Simulation summary

Compound	System	Method	Remark	Result
unsupported 2-cation-layer (010) slab cleaved from ferroelectric o-HfO<sub>2</sub> (Pca21)	polar axis [001], H<sub>2</sub>O-covered surfaces (2 H<sub>2</sub>O/26 Å² each)	HSE06 on r²SCAN+rVV10 geometries	not checked against measurements; sensitive to the arrangement of H	magnitude of the vacuum-level step across the film 0.00 eV; change in ionization potential relative to the bare film (from the bulk VBM, averaged over both surfaces) -0.46 eV
N_O defect in melt-quenched amorphous InGaZnO<sub>4</sub> (quench rate: 3 K/ps)	O site coordinated by one Zn (1.96 Å), one Ga (2.02 Å) and two In (2.19, 2.26 Å) in the pristine host	HISS	a learned potential made the glass; not checked against measurements, and a related check on crystals missed; a single hole may be bound too weakly; one site in one model	effective Hubbard correlation energy U of the defect -0.24 eV
amorphous Si<sub>3</sub>N<sub>4</sub> surface with 4.3 NH<sub>2</sub> nm⁻² and 4.3 NH nm⁻²	reaction Hf(NMe2)4 → HfC8H24N4* (in which the surface's N-Si bond parts; Hf(NMe2)4 = tetrakis(dimethylamido)hafnium), lateral cell area: 1.16 nm²	ωB97M-V//r²SCAN+rVV10	r2SCAN+rVV10 missed its lab check on barriers; its edge-sharing tetrahedra may be unusually reactive; one patch of a glass that a learned potential made; the adsorbed molecule has a nearly broken bond; the slab has a lower form	activation barrier from the adsorbed state 1.39 eV
CCCCC* dissociation into CCCC* and C* on the Al/Co-terminated CoAl(110) surface	-	RPBE//rev-vdW-DF2	-	energy barrier for the surface reaction from the adsorbed initial state 1.51 eV